According to rev-vdW-DF2, the reaction Ir(EtCp)(chd)* → Ir(chd)* + (EtCp)* on Ir(111) precovered with 7.4 O per nm² (1.61 nm² cell, chd: 1,3-cyclohexadiene) (remark: this method missed its lab check on clean surfaces' barriers; only an estimate, as no saddle converged; it binds differently on the clean surface; the clean surface's value is doubtful) has a change in apparent activation energy relative to the clean surface, both measured from the gas phase of 0.35 eV.
According to optB88-vdW//rev-vdW-DF2, (CH<sub>3</sub>)<sub>3</sub>CNH<sub>2</sub>* dissociation to (CH<sub>3</sub>)<sub>3</sub>CNH* and H* on the PhEt-covered Mo(110) surface (1.7 PhEt/nm²) (1.75 nm² cell, PhEt: ethylbenzene) (remark: the same calculation in rev-vdW-DF2 missed its lab check on clean surfaces' barriers; the barrier may be too high, as the path starts above the reactants' lowest state; the layer rearranges into a higher form than its reference, and a lower one may exist; the search may have missed a lower arrangement of the layer; the clean surface's cell may differ in width) has a change in apparent activation energy relative to the clean surface, both measured from the gas phase of 0.39 eV.